r2SCAN+D3(BJ) run on Sr2LaNbO6 (C2/m) (remark: without LO-TO splitting) finished: highest zone-center phonon frequency = 766 cm⁻¹
HSE06 run on rhombohedral Be2Mg2Se3Te (R3m, No. 160), uniaxially strained by -1% along [1-100] finished: calculated band gap = 1.93 eV
HSEsol run on rhombohedral Cd5Mn3Se4Te4 (R3m, No. 160), lattice fixed to that of Cd5Zn3Se4Te4 finished: net magnetic moment = 0.94 μB per atom
PBEsol run on Mg2In2BrCl5 (I4/mmm) finished: hole mass (harmonic mean over directions) = 0.706 m_e, shear modulus (Hill average) = 19.45 GPa, Young's modulus (Hill average) = 49.52 GPa, highest zone-centre vibration of the computed cell = 306.1 cm⁻¹, Poisson's ratio (Hill average) = 0.273, longitudinal speed of sound in a polycrystal = 4.155 km/s
SevenNet-0 (machine-learned potential) run on trigonal K3LuBi2O8 (potassium lutetium bismuth oxide) (P-3m1, No. 164) finished: volume = 18.8 Å³ per atom
PBEsol run on tetragonal NiAgCu2 intermetallic (P4mm, No. 99) finished: density of states within about 0.2 eV of the Fermi level = 0.537 states/eV per atom, mean Fermi velocity = 5.017 10⁵ m/s, shear modulus (Hill average) = 46.17 GPa, Young's modulus (Hill average) = 126.6 GPa, elastic constant C11 = 224.7 GPa, elastic constant C12 = 110.6 GPa
HSE06 run on cubic IrPdSi (iridium palladium silicide) (F-43m, No. 216) (remark: doubtful: it includes the strain energy of another functional's geometry) finished: formation energy = -0.73 eV per atom
HSE06 run on wurtz-kesterite copper zinc silicon sulfide, uniaxially strained by +2% along [100] finished: calculated band gap = 2.94 eV [experiment: unstrained Cu2ZnSiS4 (α, orthorhombic): band gap = 3.25 eV]